Simulation summary

The band of the O-H stretch of hydrogen-bonded OH bonded to Si (the 2nd highest in wavenumber of 3 such; one mode per cell) at the reacting site after the step O-H* + SiMe2(NMe2)2 → O-SiMe(NMe2)2* + CH4 on amorphous SiO2 with 4.1 OH per nm² (1.5 nm² cell) was studied in r²SCAN+rVV10 (remark: such values missed their lab check in r2SCAN+rVV10; one small patch, and a learned potential made the glass; the product may have lower forms), where its harmonic wavenumber equals 3360 cm-1 and its harmonic wavenumber with D in place of H equals 2451 cm-1. Within DFT-PBEsol, the band of the umbrella of GeH3 bonded to Ge (one mode per cell) at the reacting site after the step GeH4(g) → GeH3* + H* (at the two atoms of one dimer (bare Ge and bare Ge)) on otherwise H-covered Si(001)-2×1 (2.4 nm² cell) (remark: the product may have lower forms) is found to have a harmonic wavenumber of 732 cm-1. Within HSE06 at r²SCAN's lattice, the complex formed by a C self-interstitial and Si on a lattice site in cubic diamond (C) (charge -2, Cs symmetry, local vibrational mode: the 2nd highest of 2) is found to have a harmonic wavenumber of 1662 cm-1. The band of the skeletal bend at Mo bonded to five C and N (mixed with the skeletal bend at C bonded to Mo and O; 2 modes per cell) at the reacting site after the step Mo(CO)6 → Mo(CO)5* + CO on β-Si3N4(0001) with 6.0 NH2/nm² and 6.0 NH/nm² (cell area 1.5 nm²) was studied in DFT-PBEsol (remark: such values missed their lab check in r2SCAN+rVV10; the product may have lower forms), where its harmonic wavenumber (intensity-weighted mean) equals 637 cm-1. Within ωB97X-D3(BJ), gaseous CI3⁺ (singlet, cation of: triiodomethyl radical) is found to have a harmonic wavenumber (mode 1 of 6 in ascending order) of 120 cm-1, a harmonic wavenumber (mode 2 of 6 in ascending order) of 120 cm-1, a harmonic wavenumber (mode 3 of 6 in ascending order) of 234 cm-1, a harmonic wavenumber (mode 4 of 6 in ascending order) of 359 cm-1, a harmonic wavenumber (mode 5 of 6 in ascending order) of 818 cm-1 and a harmonic wavenumber (mode 6 of 6 in ascending order) of 818 cm-1. Within r²SCAN+rVV10, the band of the bend of SiH bonded to two Ge and Si (2 modes per cell) at the reacting site after the step Si2H6(g) → Si2H5* + H* (at the two atoms of one dimer (bare Si and bare Si)) on clean Si0.25Ge0.75(001)-2×1 (cell area 2.5 nm²) (remark: the product may have lower forms) is found to have a harmonic wavenumber (intensity-weighted mean) of 610 cm-1 and a harmonic wavenumber with D in place of H of 458 cm-1. Mg on Si's site next to interstitial H in 4H-SiC (P63mc) (4H polytype, charge 0, C1 but nearly Cs symmetry, local vibrational mode: the 2nd highest of 3, a bend or wag of H across its bond to C) was studied in DFT-r2SCAN (remark: a nearby empty level may soften the modes too much), where its harmonic wavenumber equals 1182 cm-1, its harmonic wavenumber (96-site cell, one k-point) equals 1231 cm-1 and its harmonic wavenumber (¹³C in place of ¹²C at a C 1.08 Å from the defect's H) equals 1175 cm-1. The band of the bend of OH bonded to three Al (the higher in wavenumber of 2 such; 5 modes per cell) on OH-terminated α-Al2O3(1-102) with 4.1 terminal OH nm⁻² and 4.1 bridging OH nm⁻² (cell area 1.2 nm²) was studied in DFT-PBEsol (remark: such values missed their lab check in r2SCAN+rVV10), where its harmonic wavenumber (intensity-weighted mean) equals 1281 cm-1. Within ωB97X-D3(BJ), gaseous COBr⁻ (singlet, in loosely held pieces, anion of: bromooxocarbon) is found to have a harmonic wavenumber (mode 1 of 3 in ascending order) of 71 cm-1, a harmonic wavenumber (mode 2 of 3 in ascending order) of 153 cm-1 and a harmonic wavenumber (mode 3 of 3 in ascending order) of 2201 cm-1. gaseous CoF2Cl (name: chlorodifluorocobalt) was studied in ωB97X-D3(BJ), where its harmonic wavenumber (mode 1 of 6 in ascending order) equals 129 cm-1, its harmonic wavenumber (mode 2 of 6 in ascending order) equals 147 cm-1, its harmonic wavenumber (mode 3 of 6 in ascending order) equals 162 cm-1, its harmonic wavenumber (mode 4 of 6 in ascending order) equals 445 cm-1, its harmonic wavenumber (mode 5 of 6 in ascending order) equals 690 cm-1 and its harmonic wavenumber (mode 6 of 6 in ascending order) equals 743 cm-1. Within ωB97X-D3(BJ), gaseous MoH3⁻ (quintet, anion of: molybdenum trihydride) is found to have a harmonic wavenumber (mode 1 of 6 in ascending order) of 234 cm-1, a harmonic wavenumber (mode 2 of 6 in ascending order) of 355 cm-1, a harmonic wavenumber (mode 3 of 6 in ascending order) of 578 cm-1, a harmonic wavenumber (mode 4 of 6 in ascending order) of 1284 cm-1, a harmonic wavenumber (mode 5 of 6 in ascending order) of 1528 cm-1 and a harmonic wavenumber (mode 6 of 6 in ascending order) of 1628 cm-1. Within DFT-r2SCAN, the complex formed by an O self-interstitial and H at an interstitial site in ordered Hf0.5Zr0.5O2 (Pc, monoclinic) (polar orthorhombic phase, Hf and Zr in alternate (001) planes, charge +1, at a 3-fold site of O, C1 symmetry, local vibrational mode: the 4th highest of 4, a bend or wag of H across its bond to O) (remark: may lie within the host's longitudinal optical band) is found to have a harmonic wavenumber of 816 cm-1.